Computed values

[PBEsol] SrInGaSnO6 (R3) (remark: doubtful): harmonic average of the effective mass of holes over crystal directions = 3.190 m_e
[PBEsol] MgCuTe₂ (Amm2, orthorhombic) (remark: without LO-TO splitting): maximum zone-center phonon frequency (no LO-TO splitting) = 258 cm^-1
[r²SCAN+D3(BJ)] HfZrPtSe6 (P3m1): unit cell dimension a = 3.744 Å, c-axis lattice parameter = 17.83 Å, mass per unit volume = 7.202 g/cm3, average nearest-neighbor distance = 2.621 Å, minimum first-shell distance around Zr = 2.681 Å, maximum first-shell Zr–neighbour separation r_max = 2.682 Å
[TASK] In₂AlN₂P (P3m1, trigonal): DOS within ~0.4 eV of EF = 0.036 states/eV per atom
[PBEsol] TlScF6 (R-3) (remark: doubtful: two programs disagree under PBEsol): mean atomic volume = 16.3 A^3/atom
[HSE06] Cd₂Y (Fd3̄m, cubic): calculated Eg = 0.00 eV
[PBEsol] BeMg₃O₄ (I4̄2m, tetragonal): Hill-averaged shear modulus GH = 57.21 GPa, polycrystalline Young's modulus (Hill) = 150.8 GPa, elastic stiffness constant C11 = 184.8 GPa, elastic stiffness constant C12 = 115.0 GPa, elastic stiffness constant C13 = 121.1 GPa
[PBEsol] InAl₂P₂Sb (P3m1, trigonal), in the GaAl₂P₂Sb lattice: average nearest-neighbor distance = 2.415 Å, average distance from the In site to its 4 nearest neighbors = 2.614 Å